{"formula": "Cs2CrSe2S", "sg": "C2/c, monoclinic", "xc": "r2SCAN+rVV10", "average volume per atom [A^3/atom]": 32.5}